With LAK on r2SCAN geometries, we obtain for an In atom (bonded to 5 O and 1 H; to 6 O without the defect; 2.11 Å from the defect) at an O vacancy holding one H (charge +1; as H on metal; the missing O was bonded to 2 In and 1 Zn; nearest metals In at 1.7 Å, In at 2.4 Å, Ga at 3.1 Å, Zn at 3.3 Å and In at 3.6 Å) in amorphous InGaZnO4 of low density (4.75 g/cm³) (remark: such values missed their lab check, which had only other elements; a learned potential made the glass) a C_Q(¹¹⁵In) of 197 MHz. With HSE06 on r2SCAN geometries, we obtain for an In atom (bonded to 5 O; 2.85 Å from the defect) at interstitial H (charge +1; as a hydroxyl; nearest metals Zn at 2.3 Å, Zn at 2.3 Å, Zn at 2.5 Å, In at 2.6 Å and In at 2.7 Å) in amorphous mixed oxide of indium, gallium and zinc in the atomic proportions 3:1:2 (remark: such values missed their lab check, which had only other elements; a learned potential made the glass) a C_Q(¹¹⁵In) of -160 MHz.